Calculated properties

[r2SCAN] orthorhombic Ba1 Ga2 O4 in Pmmn, no spin: calculated minimum direct band gap = 3.62 eV
[r2SCAN+U] tetragonal Mo2 Nb1 O6 in P42nm: calculated minimum direct band gap = 1.04 eV